We ran r2SCAN on HSE06 geometries on Si on As's site next to a vacancy of Ga in zinc-blende GaAs (F-43m) (charge -1, spin 1/2, about Cs symmetry, nucleus: As with 3 Ga at 2.42 to 2.46 Å, 3.74 Å from the atom with the most spin, mean of 2 alike) (remark: this charge is never the stable one; the isotropic part lacks core polarization; in a test radical the isotropic part was over 25% off the all-electron value) and found that its ⁷⁵As isotropic hfcc is 107 MHz and its ⁷⁵As anisotropic hyperfine constant b (A∥ = a + 2b) is 10.6 MHz.